- hydroxylated m-HfO2(-111) with terminal and bridging OH coverages of 2.3 and 2.3 nm⁻², C atom (bonded to 2 H and 2 F) of intact adsorbed CH2F2, adsorption density 0.76 nm⁻²: PBEsol ΔSCF on r2SCAN+rVV10 geometries (remark: its lab check passed, but had no case like this; less sure, as electrons probably drifted into a level that the hole pulls down) C 1s core-level binding energy (CLBE, from the surface's pre-adsorption vacuum level, aligned to one measured peak) 294.95 eV
- α-cristobalite SiO2(101) surface with 4.9 single silanol groups per nm², C atom (bonded to 2 N and C; one of 2 alike) of intact adsorbed bis(N,N'-diisopropylacetamidinato)magnesium, adsorption density 0.61 nm⁻²: HSE06 ΔSCF on r2SCAN+rVV10 geometries (remark: its lab check passed, but had no case like this; at best metastable, as a reacted form is lower) C 1s core-level binding energy (CLBE, from the surface's pre-adsorption vacuum level, aligned to one measured peak) 292.01 eV